Li12Mo6O23Se (P1); HSE06; computed band gap 4.07 eV
Ag2CrGe8Te11 (P1); r2SCAN; shear modulus 18 GPa; Young's modulus 45 GPa